{"formula": "GaBe₂CuTe₄", "sg": "I4̄2m", "xc": "r²SCAN+rVV10", "density [g/cm³]": 5.56, "energy above competing phases [meV/atom]": 17, "cohesive energy [eV/atom]": 3.48}
{"formula": "Ti₇O₁₃", "sg": "P1̄", "xc": "r²SCAN+U", "remark": "the magnetic order is undecided", "largest atomic moment [μB]": 0.58, "magnetisation [T]": 0.05, "lead of parallel spins over the best other order [meV per magnetic atom]": -3}
{"formula": "Rh₁₄Mg₅B₁₀", "sg": "Fmmm", "case": "(110) facet", "xc": "r²SCAN", "work function [eV]": 4.7}
{"formula": "Ni₄Zn₃Mg₂₄SrO₃₂", "sg": "I4/mmm", "case": "(100) facet", "xc": "r²SCAN+U", "surface energy [J/m²]": 1.0}
{"formula": "Co", "sg": "Fm-3m", "experimental value": "Young's modulus = 199.7 GPa (β (fcc), 298 K); Co (P63/mmc): shear modulus = 75 GPa", "xc": "r²SCAN", "shear modulus [GPa]": 108, "Young's modulus [GPa]": 276}
{"formula": "FeSi-type ruthenium monosilicide", "sg": "P2₁3", "xc": "DD-r²SCANH with spin-orbit coupling", "excess of the least direct gap over the band gap by DD-r2SCANH [eV]": 0.10}
{"formula": "V₃TaC", "sg": "Pnma", "case": "(102) facet", "xc": "PBEsol", "surface energy [J/m²]": 3.1}
{"formula": "TaLiO₂", "sg": "P6₃/mmc", "case": "ion: Cu, by: interstitial, directions: 1", "xc": "a search for hops corrected in HSE06 (with a learned potential, which alone relaxed some or all structures)", "migration barrier for interstitial Cu along the easiest path, by HSE06 [eV]": 0.165}
{"formula": "Co₃Mn₂Th", "sg": "P6/mmm", "xc": "r²SCAN", "net moment [μB per atom]": 1.7}
{"formula": "SnBaP", "sg": "P4/nmm", "xc": "r²SCAN", "shear modulus [GPa]": 14, "Young's modulus [GPa]": 38}
{"formula": "Sr₂MgWO₆ (strontium magnesium tungstate)", "sg": "P2₁/c", "xc": "r²SCAN+rVV10", "volume [Å³ per atom]": 12}
{"formula": "SrLa2Se4", "sg": "I-42d", "xc": "r²SCAN+rVV10", "energy of formation [eV per atom]": -2.4}
{"formula": "NaRbTe₅", "sg": "Cm", "xc": "HSE06", "theoretical least direct gap [eV]": 0.71}
{"formula": "Ir₂VTi", "sg": "Cmcm", "case": "(010) facet", "xc": "r²SCAN", "surface energy [J/m²]": 3.0}
{"formula": "Ho₂PSe", "sg": "Pmmn", "xc": "r²SCAN", "volume [Å³ per atom]": 23}
{"formula": "BiLa₃O₆", "sg": "P2₁/m", "case": "(211̄) facet", "xc": "HSE06, as a correction to r²SCAN", "ionisation energy by HSE06 at the most stable face [eV]": 6.19, "electron affinity by HSE06 [eV]": 2.13}